Calculated properties

PtSSe/MoxW1−xSe2 (x = 0.5) bilayer / r2SCAN+rVV10 with HSE06 band edges / conduction band step from the bottom layer to the top layer: -0.186 eV
WC-type MoP(10-10)/antifluorite Na2O(111) / r2SCAN+rVV10 / closest atomic contact across the interface: 3.00 Å / interface dipole barrier: 2.36 eV